First-principles data

Calculations on Pd5Zn4Al in P4/mmm with HSE12+SOC yield an electronic DOS in a window of about ±0.2 eV centered on the Fermi energy of 0.233 states/eV per atom.
Calculations on SnPtS2Te2 in P2/m with rev-vdW-DF2 yield a d_min(Pt–first shell) of 2.414 Å and a longest Pt bond length in the first coordination shell of 2.713 Å.
With LAK, we obtain for CrAu5 in C2/m a magnetic moment per atom of 0.00 μB/atom.
Calculations on La3YLu2O9 in P3m1 (+1.5% uniaxial strain along [0001]) with HSE06 yield an a-axis lattice constant of 3.760 Å, a c-axis length of 18.13 Å, a calculated density of 7.477 g cm⁻³, a ⟨d_NN⟩ of 2.324 Å, a d_min(Lu–first shell) of 2.193 Å and a longest Lu bond length in the first coordination shell of 2.231 Å.
With HSE06, we obtain for iron oxyfluoride in P41212 (remark: not the ground state) a magnetic moment per atom of 1.67 μB/atom.
Calculations on C18H10F6 in P-1 (at 2 GPa) with rVV10 yield a calculated bandgap of 1.03 eV.
With SG4, we obtain for HgIrLi2 in I4/mmm a formation energy of -0.05 eV atom⁻¹.
With r2SCAN, we obtain for MgLa2TaO6 in R-3 (-3% biaxial strain in the (11-20) plane) a calculated bandgap of 0.00 eV.
Calculations on CoPt4 in I4/mmm (-1.6% biaxial strain in the (001) plane) with PBEsol+DMFT yield a maximum long-time d-shell magnetic moment in the paramagnetic phase of 1.361 μ_B, a largest instantaneous d-electron local moment of 1.829 μ_B and a quasiparticle mass enhancement 1/Z of 2.090.
Calculations on CoNi2 in C2/m (-3% uniaxial strain along [010]) with MEAM (force field) yield a mean atomic volume of 10.9 Å³ per atom.
With CAM-B3LYP, we obtain for C4Cl4S3 in P-1 (at 4.5 GPa) a calculated bandgap of 5.67 eV.
With PBEsol, we obtain for TaRu4NiAl2 in R-3m an electronic DOS in a window of about ±0.2 eV centered on the Fermi energy of 0.534 states/eV per atom.